Simulation summary

| crystal | symmetry | system | theory | formation energy E_f [eV] |
|---|---|---|---|---|
| ZrTi2N4 | Pnma | V_N^× center, N-rich | DFT-r2SCAN | 0.49 |
| Heusler Ru2MnSi | Fm-3m | V_Mn^× center, Mn-rich | DFT-r2SCAN | 1.81 |
| calcite-type InBO3 | - | V_O^× center, O-rich | r2SCANh | 6.01 |
| Cs2Hf2O5 | C2/m | neutral O vacancy, O-rich | DFT-r2SCAN | 6.05 |
| Ag2SiSeS2 | Imm2 | V_Ag^× center, Ag-rich | r2SCAN+rVV10 | 0.33 |
| YZr3N4 | Pm-3m | V_N^× center, N-rich | DFT-r2SCAN | 3.47 |
| Y2ZnS4 | Fd-3m | V_Zn^× center, Zn-rich | DFT-r2SCAN | 4.22 |
| BaYAgSe3 | Cmcm | V_Ag^× center, Ag-rich | r2SCAN+rVV10 | 0.86 |
| NiGa2O4 | Imma | neutral Ni vacancy, Ni-rich | r2SCAN+U | 4.56 |
| Ga2Si2O7 | P21/c | V_Ga^× center, Ga-rich | DFT-r2SCAN | 10.06 |
| Zr3MoN6 | Cmc21 | V_N^× center, N-rich | DFT-r2SCAN | 2.47 |
| Sr2FeTaO6 | P21/c | V_O^× center, O-rich | r2SCAN+U | 4.90 |
| BiScO4 | P2/c | V_Bi^× center, Bi-rich | DFT-r2SCAN | 8.32 |
| Zr3Ru4Ga | P4/mmm | V_Ru^× center, Ru-rich | DFT-r2SCAN | 1.56 |
| MnPtAl | P63/mmc | neutral Mn vacancy, Mn-rich | DFT-r2SCAN | 1.48 |
| Sr2RhHfO6 | C2/m | V_O^× center, O-rich | DFT-r2SCAN | 3.39 |
| stannite Cu2HgSnSe4 | I-42m | neutral Cu vacancy, Cu-rich | r2SCAN+rVV10 | 0.41 |
| Li6Pt2Sn | R-3m | V_Pt^× center, Pt-rich | DFT-r2SCAN | 2.35 |
| Ni5O6 | C2/m | V_O^× center, O-rich | r2SCAN+U | 2.59 |
| chalcopyrite AgGaSe2 | I-42d | neutral Ag vacancy, Ag-rich | r2SCAN+rVV10 | 0.57 |
| hexagonal YInO3 | P63cm | V_O^× center, O-rich | DFT-r2SCAN | 3.91 |
| CuHg2AlTe4 | Pmn21 | V_Al^× center, Al-rich | r2SCAN+rVV10 | 2.21 |
| Ta6CN2 | P-31m | V_N^× center, N-rich | DFT-r2SCAN | 3.72 |
| LuYO3 | P63/mmc | V_O^× center, O-rich | DFT-r2SCAN | 6.49 |